{"compound": "orthorhombic indium aluminum selenide InAlSe3", "space_group": "Cmc21, #36", "method": "r²SCAN+D3(BJ)", "bulk modulus B_0 [GPa]": 35}
{"compound": "tetragonal Pt-Rh-Ni-Al compound Pt3RhNi2Al6", "space_group": "I4mm, #107", "method": "DFT (PBEsol)", "bulk modulus B_0 [GPa]": 181}
{"compound": "YNbN2O", "space_group": "Pmc21", "method": "DFT (PBEsol)", "bulk modulus B_0 [GPa]": 177}
{"compound": "tetragonal K2Mg2AsSb", "space_group": "P4mm, #99", "method": "DFT (r2SCAN)", "bulk modulus B_0 [GPa]": 27}
{"compound": "Tl4Cr2F2I5Cl", "space_group": "C2/m", "method": "DFT (PBEsol)", "bulk modulus B_0 [GPa]": 29}
{"compound": "L12 FeNi3", "space_group": "Pm-3m, #221", "method": "DFT (PBEsol)", "bulk modulus B_0 [GPa]": 223}
{"compound": "tetragonal Cu2NiAsS4", "space_group": "I-42m, #121", "method": "MACE-MPA-0 (machine-learned potential)", "bulk modulus B_0 [GPa]": 60}
{"compound": "inverse perovskite Ba3PbO", "method": "MACE-MPA-0 (machine-learned potential)", "bulk modulus B_0 [GPa]": 35}
{"compound": "tetragonal strontium chromium nickel phosphide SrCrNiP2", "space_group": "I-4m2, #119", "method": "DFT (r2SCAN)", "bulk modulus B_0 [GPa]": 90}
{"compound": "InGa2TeSSe", "space_group": "Cm", "method": "PET-OMat-S+D3(BJ) (machine-learned potential)", "bulk modulus B_0 [GPa]": 25}
{"compound": "monoclinic In4Ga2SbP5", "space_group": "C2, #5", "method": "PET-OMAD-S (machine-learned potential)", "bulk modulus B_0 [GPa]": 63}
{"compound": "monoclinic In4AlGa3N2As6", "space_group": "Cm, #8", "method": "PET-OMat-S (machine-learned potential)", "bulk modulus B_0 [GPa]": 65}
{"compound": "monoclinic Sn4Hg2SeS2Te3", "space_group": "Pm, #6", "method": "PET-MAD-S 1.6 (machine-learned potential)", "bulk modulus B_0 [GPa]": 36}
{"compound": "tetragonal Sc-Zr-Co compound ScZr4Co5", "space_group": "P4/mmm, #123", "method": "MACE-MPA-0 (machine-learned potential)", "bulk modulus B_0 [GPa]": 124}
{"compound": "trigonal Mg6SSe5", "space_group": "P31m, #157", "method": "SevenNet-0 (machine-learned potential)", "bulk modulus B_0 [GPa]": 47}
{"compound": "orthorhombic magnesium cobalt arsenide MgCoAs", "space_group": "Pnma, #62", "method": "PET-OMat-S (machine-learned potential)", "bulk modulus B_0 [GPa]": 108}
{"compound": "monoclinic ZrSi2 (zirconium disilicide)", "space_group": "P21/m, #11", "method": "DFT (r2SCAN)", "bulk modulus B_0 [GPa]": 129}
{"compound": "tetragonal calcium rhodium silver nitride Ca2RhAgN", "space_group": "P4/mmm, #123", "method": "hybrid DFT (HSE06)", "bulk modulus B_0 [GPa]": 78}
{"compound": "monoclinic scandium oxide Sc6O5", "space_group": "C2/m, #12", "method": "DFT (r2SCAN)", "bulk modulus B_0 [GPa]": 166}
{"compound": "orthorhombic Cr-Pt-Au compound Cr3PtAu4", "space_group": "Cmmm, #65", "method": "DFT (r2SCAN)", "remark": "not the ground state", "bulk modulus B_0 [GPa]": 137}
{"compound": "monoclinic Mn-Pd-Pt compound MnPd4Pt", "space_group": "C2/m, #12", "method": "DFT (r2SCAN)", "remark": "not the ground state", "bulk modulus B_0 [GPa]": 182}
{"compound": "cubic Ta-W compound Ta5W3", "space_group": "Im-3m, #229", "method": "PET-MAD-S 1.6 (machine-learned potential)", "bulk modulus B_0 [GPa]": 172}
{"compound": "tetragonal Ca-Ti-Ga compound CaTi2Ga4", "space_group": "I4/mmm, #139", "method": "PET-OMat-S (machine-learned potential)", "bulk modulus B_0 [GPa]": 76}
{"compound": "monoclinic titanium cobalt nickel silicide TiCo2NiSi2", "space_group": "P21/m, #11", "method": "MACE-MPA-0 (machine-learned potential)", "bulk modulus B_0 [GPa]": 194}